We ran HISS on self-trapped holes (a peroxide at charge +2) in amorphous InGaZnO4 of low density (5.53 g/cm³) (on atoms within a few Å of an O site at the top of the valence band, originally bonded to Zn at 1.89 Å, Zn at 1.91 Å, In at 2.13 Å, Fermi level at the conduction band minimum, against the perfect film) (remark: a learned potential made the glass; not checked against measurements, and a related check on crystals missed; one site in one model) and found that its defect formation energy E^f[X^q] for q = +2 is 4.47 eV.
When cyclo-CCHCH(O)CHCHCH adsorbed on Mo(110) is calculated with rev-vdW-DF2 (remark: this method missed its lab check; some starts fell apart, so it may be short-lived), the formation energy referenced to gas-phase H2O, CH4 and H2 is 4.26 eV.
We ran RPBE//rev-vdW-DF2 on cyclo-C(CCH)CHCH(O)CHCH adsorbed on Ru(10-11) (remark: the same calculation in rev-vdW-DF2 missed its lab check) and found that its formation energy referenced to gas-phase CH4, H2O and H2 is 9.05 eV.